At the ωB97M-V/SMD//B3LYP-D4 with no outer waters level, [WOF3(H2O)2] in water (distorted Oh, 2S+1 = 2) shows an E(HOMO) of -8.134 eV, a LUMO eigenvalue (state may have diffuse character) of 0.639 eV, a ΔE_solv (continuum model) of -163.2 kJ/mol and a magnitude of the dipole moment of 14.01 D.